DFT results

| compound | space group | method | remark | result |
|---|---|---|---|---|
| Ag2ScAlSe4 | Pmn21 | r2SCAN+rVV10 | - | hole effective mass along the a axis 0.67 m_0; hole eff. mass (c direction) 2.9 m_0; mh* (∥ b) 12 m_0 |
| Sc3AuC | Pm-3m | r2SCAN | - | optical reflectivity R at 450 nm 46 %; optical reflectivity R at 550 nm 45 %; optical reflectivity R at 633 nm 40 %; optical reflectivity R at 650 nm 41 % |
| YPt2GaGe | P4/nmm | r2SCAN | - | DOS at EF 0.50 per eV per atom |
| Y8PtAs3Te4 | R-3m | r2SCAN+rVV10 | - | bulk modulus 71 GPa |
| Mg3Cu8In | P3m1 | r2SCAN | - | cell volume per atom 14 Å3/atom |
| Ba2HfTaS6 | R-3m | r2SCAN | - | interband part of Im ε(ω) at a photon energy of 0.5 eV 14; interband part of Im ε(ω) at a photon energy of 0.75 eV 10; interband part of Im ε(ω) at a photon energy of 1 eV 6.4; interband part of Im ε(ω) at a photon energy of 1.25 eV 3.0; interband part of Im ε(ω) at a photon energy of 1.5 eV 2.5; interband part of Im ε(ω) at a photon energy of 2 eV 3.2 |
| Sr2MgNi3Ge4 | P-4m2 | r2SCAN | - | cell volume per atom 18 Å3/atom |
| Ba4N2F | R-3m | r2SCAN+rVV10 | - | perceptual lightness L* 57; redness (a*) -1; b* -2; CIELAB chroma C* 2 |
| Fe3O2F4 | Cmmm | r2SCAN+U | - | calculated minimum direct band gap 1.06 eV |
| PrNdO2(CN2) | P3m1 | HSE06 | 4f levels left out | calculated band gap 5.0 eV |
| BaGa2PaBr8 | P2/m | r2SCAN+rVV10 | - | electron DOS effective mass 7.8 m_0; conduction-band effective DOS at 300 K 5.5e+20 cm^-3; energy offset of the next same-spin conduction band 0.00 eV; ΔE from CBM to opposite-spin CBM 0.47 eV; mdh* 18 m_0; effective DOS Nv (T = 300 K) 1.9e+21 cm^-3 |
| ZrO2 | C2/m | r2SCAN | - | conduction-band effective mass 2.60 m_0 |
| Fr3Cu2Br7 | I4/mmm | r2SCAN+rVV10 | - | hyperbolic window width 0.22 eV; mean interband ε″ (800–2500 nm) 5.2 |
| Sr2Ir4Ge3As | P-4m2 | r2SCAN | - | average Bader volume of Sr 16.9 Å3; average Bader volume of Ir 22.8 Å3; average Bader volume of Ge 15.5 Å3; average Bader volume of As 16.9 Å3 |
| TiGeSe6 | C2/m | r2SCAN+rVV10 | - | G 18.1 GPa; Young's modulus (Y) 45.2 GPa; Poisson's ratio σ 0.25; ρ 5.25 g/cm³; K 25.3 GPa; A^U 2.4 |
| Mg4AuZn | I422 | r2SCAN | - | dNN(Au–Zn) 2.67 angstrom; dNN(Mg–Au) 2.81 angstrom |
| Mg3Co2Ga7 | C2/c | r2SCAN | - | 3d-projected local density of states at the Fermi level per eV per cobalt atom 0.93; 4s-projected local density of states at the Fermi level per eV per gallium atom 0.055; 4p-projected local density of states at the Fermi level per eV per gallium atom 0.30 |
| ZrCo4Ge2 | P42/mnm | r2SCAN | metallic, and in good metals electrons carry most of the heat | B/G ratio 2.88; compressional wave velocity 5.49 km/s; shear-wave speed cs 2.67 km/s; average acoustic velocity 3.00 km/s; θD 377 K; theoretical minimum κL 1.1 W m⁻¹ K⁻¹ |
| PrNiGe | Pnma | r2SCAN | - | mean atoms-in-molecules (AIM) charge on Pr 1.44 e; mean atoms-in-molecules (AIM) charge on Ni -0.55 e; mean atoms-in-molecules (AIM) charge on Ge -0.88 e |
| La2MgNi2 | P4/mbm | r2SCAN | - | bulk resistivity times mean free path along the axis where the product is largest 20.6 ×10⁻¹⁶ Ω m² |
| Gd5Au2Sb | I4/mcm | r2SCAN | - | principal EFG component Vzz at the Sb site 2.55 ×10²¹ V/m²; (Vxx − Vyy)/Vzz at the Sb site 0.00; size of the Sb NMR quadrupolar coupling CQ 33.5 MHz; Sb NQR frequency ν_NQR (highest line) 10.0 MHz |
| BaLaPuO6 | P-31c | r2SCAN+U | - | magnetic polarization J 0.071 T |
| CaZn2(OH)6·2H2O | P21/c | r2SCAN | - | size of the Zn NMR quadrupolar coupling CQ 8.99 MHz; Zn NQR frequency ν_NQR (highest line) 2.57 MHz |
| VRh4CuGa2 | P4/mmm | r2SCAN | - | 3d-projected local density of states at the Fermi level per eV per vanadium atom 0.84; 4d-projected local density of states at the Fermi level per eV per rhodium atom 0.41; 3d-projected local density of states at the Fermi level per eV per copper atom 0.13; 4s-projected local density of states at the Fermi level per eV per gallium atom 0.012; 4p-projected local density of states at the Fermi level per eV per gallium atom 0.086 |
| Sr6Ge2ON | P2_1/c | r2SCAN+rVV10 | - | plasma energy ħω_p 2.11 eV; Fermi velocity vF (rms) 2.72 ×10⁵ m/s; ρ·λ 34.5 ×10⁻¹⁶ Ω m²; lowest free-carrier plasma energy 2.07 eV; maximum plasma energy ħω_p 2.17 eV; resistivity–mean free path product along the best axis 33.2 ×10⁻¹⁶ Ω m² |
| Na3YbTa4O12 | Pm | r2SCAN | - | DOS at EF 0.20 per eV per atom |
| Rb2KUCl6 | C2/m | HSE06 | - | calculated minimum direct band gap 2.82 eV |
| C9H6O8Pb2 | P-1 | r2SCAN+rVV10 | - | B/G ratio 2.11; compressional wave velocity 3.45 km/s; shear-wave speed cs 1.86 km/s; average acoustic velocity 2.08 km/s; θD 281 K; theoretical minimum κL 0.83 W m⁻¹ K⁻¹ |
| Ca2RhP | R3m | r2SCAN+rVV10 | - | dip position in the reflection spectrum 520 nm; R at the reflectance dip 34 % |
| ScZrAg | Cmcm | r2SCAN | - | Re εr at 633 nm wavelength -2.7; absorptive part ε2 of the complex permittivity for 633 nm light 20 |
| La4AsP2S | Imma | r2SCAN+rVV10 | - | interband part of Im ε(ω) at a photon energy of 0.5 eV 1.3; interband part of Im ε(ω) at a photon energy of 0.75 eV 0.41; interband part of Im ε(ω) at a photon energy of 1 eV 0.26; interband part of Im ε(ω) at a photon energy of 1.25 eV 0.38; interband part of Im ε(ω) at a photon energy of 1.5 eV 1.3; interband part of Im ε(ω) at a photon energy of 2 eV 5.4 |
| SrYPt4Si4 | P4mm | r2SCAN | - | dNN(Pt–Si) 2.38 angstrom; dNN(Y–Si) 3.17 angstrom; dNN(Sr–Si) 3.25 angstrom |